Simulation summary

solid Al2(C6H11O)2Cl4 (C6H11O has SMILES [O-]C1CCCCC1), P-1 molecular crystal with 1 formula unit in the primitive unit cell by rev-vdW-DF2 => average aluminum–chlorine bond length 2.116 Å, average aluminum–oxygen bond length 1.825 Å, shortest intermolecular hydrogen–hydrogen contact distance 2.23 Å, shortest intermolecular Cl···H distance 2.86 Å, shortest intermolecular C···H distance 2.99 Å, shortest intermolecular Al···C distance 4.04 Å
solid Al2(mmp)2Cl4, hypothetical molecular crystal isostructural with its gallium counterpart, space group P21/c, 2 formula units per primitive cell by rev-vdW-DF2 => average aluminum–chlorine bond length 2.174 Å, average aluminum–oxygen bond length 1.915 Å, shortest intermolecular Cl···H distance 2.74 Å, shortest intermolecular C···H distance 2.83 Å, shortest intermolecular hydrogen–hydrogen contact distance 2.27 Å, shortest intermolecular Al···C distance 4.38 Å